Simulation summary

When a film of fluorite CaF$_2$(110) on orthorhombic LaGaO$_3$(001) is calculated with r²SCAN+rVV10, the work of separation W$_{sep}$ is 1.13 J/m2, the closest atomic contact across the interface is 2.10 Å and the interface dipole Δ is -2.17 eV.
When a film of rhombohedral Al$_2$O$_3$(0001) on cubic CsF(110) is calculated with r²SCAN+rVV10, the work of separation W$_{sep}$ is 1.49 J/m2, the closest atomic contact across the interface is 1.73 Å and the interface dipole Δ is 2.17 eV.
We ran r²SCAN+rVV10 on a film of orthorhombic Sr$_2$PdO$_3$(001) on tetragonal BaTiO$_3$(210) and found that its work of separation W$_{sep}$ is 1.17 J/m2, its closest atomic contact across the interface is 1.96 Å and its interface dipole Δ is -1.59 eV.
We ran r²SCAN+rVV10 on Fm-3m SrTe(100) on I4/mmm Sr4As2O(001), fit 2 and found that its work of separation W$_{sep}$ is 0.391 J/m2, its closest atomic contact across the interface is 3.29 Å and its interface dipole Δ is 0.290 eV.
When a film of cubic CdSe(110) on perovskite SrBiO$_3$(10$\bar{1}$) is calculated with r²SCAN+rVV10, the work of separation W$_{sep}$ is 0.949 J/m2, the closest atomic contact across the interface is 2.22 Å and the interface dipole Δ is 1.78 eV.
When the cubic GaAs(100)/cubic ZnSe(100) interface, lattice match 2 is calculated with r²SCAN+rVV10 with HSE06 band edges, the valence band offset (GaAs relative to ZnSe) is 0.613 eV and the conduction band offset (GaAs relative to ZnSe) is -0.423 eV. When the interface of GaAs with ZnSe is measured, the valence band offset is 0.96 eV (GaAs's edge is the higher, (110) face, ZnSe grown on GaAs at 300 °C, XPS) and the conduction band offset is 0.059 eV (in size, 298 K, transverse acoustoelectric voltage spectroscopy).
We ran r2SCAN on Gd4Cu2O (I4/mmm) (remark: the crystal is unstable) and found that its energy released on reaction with solid magnesium is 0.45 eV per Mg atom.
When a film of fcc Au(111) on tetragonal ZnGa$_2$S$_4$(100) is calculated with r²SCAN+rVV10 (remark: this method failed a lab check: work of separation), the work of separation W$_{sep}$ is 0.616 J/m2.